First-principles data

Task: estimate the SCAN+rVV10 result for VNbLu₂O₈ (space group I-4m2).
Answer: calculated electronic band gap 3.68 eV

Q: What does HSE06 give for Zn₂HgMgTeSe₃ (space group P1)?
A: The calculated electronic band gap is 1.71 eV.

Q: What does PBEsol+DMFT give for the (100) facet of Ta₂CuO₆ (space group P-1) (t_film = 7.3 Å) (remark: not the ground state)?
A: The calculated electronic band gap is 3.03 eV.
Measurements on bulk Ta2CuO6 (phase not stated) find a band gap of 2.4 eV.

Q: What does HSEsol give for LiCaBi (space group Pnma)?
A: The calculated electronic band gap is 0.97 eV.